DFT results

formula, case, method, remark, "shift of the vacuum level from the unmodified surface, relative to the potential deep in the slab [eV]"
initially bare monoclinic HfO2 (-111) surface after exchanging 3.1 O nm⁻² for 2 Cl apiece, 1.31 nm² cell, rev-vdW-DF2//r2SCAN+rVV10, -, 1.03
"α-cristobalite SiO2(101) with 4.9 single silanols per nm², in which 1.2 OH per nm² have been replaced by Cl", 1.63 nm² cell, r2SCAN+rVV10, -, 0.14
"NH2/NH3-terminated AlN(0001) (3:1, one ligand on every top Al) after HF adsorption at 8.0 nm⁻²", 1.00 nm² cell, HSE06//r2SCAN+rVV10, the polar slab has an unscreened field, 0.92
Cl-terminated Si(111) (one Cl per top Si atom) with 0.9 Cl per nm² replaced by F, 1.15 nm² cell, rev-vdW-DF2//r2SCAN+rVV10, r2SCAN+rVV10 missed its lab check on level shifts, 0.07
"a rearranged form of bare β-Si3N4(0001), after replacing 2 N by 3 O at 4.0 places per nm²", 1.50 nm² cell, r2SCAN+rVV10, "a rebuilt layer, which a real surface needn't reach", 0.29
"chlorine-modified α-Al2O3(0001) (7.3 O/nm² of the bare surface replaced, each by 2 Cl)", 1.37 nm² cell, RPBE//r2SCAN+rVV10, "a rebuilt layer, which a real surface needn't reach", 3.69